Computed values

We ran rev-vdW-DF2//r2SCAN+rVV10 on the reaction HfI* + 3 F* → Hf vacancy + HfF3I(g) at a top Hf atom (originally bonded to 6 F) on amorphous HfF4 (1.39 nm² cell) (remark: not checked against measurements; one site of one small amorphous model) and found that its etch product desorption energy is 2.22 eV.
We ran ωB97M-V//r2SCAN+rVV10 on the reaction Sc(HCOO)3* → Sc vacancy + Sc(HCOO)3(g) at a top Sc atom (originally bonded to 5 F) on ScF3(100), fivefold site (1.62 nm² cell) (remark: not checked against measurements; a state may be metastable; the vacancy's form may be peculiar to r2SCAN+rVV10) and found that its etch product desorption energy is 5.96 eV.